[G₀W₀@r2SCAN (with r2SCAN's spin-orbit coupling added)] Ti3GeO8 (space group P-4m2, No. 115): computed difference between the direct and fundamental band gaps (G0W0+SOC) = 0.27 eV